Simulation summary

Calculations on Ag2HgSnSe4 (Pmn21) with DFT-PBE yield a net spin moment of 0.00 Bohr magnetons per atom. With DFT-HSE06, we obtain for NaGd3As2S2 (R-3m) a HSE06 band gap of 0.47 eV.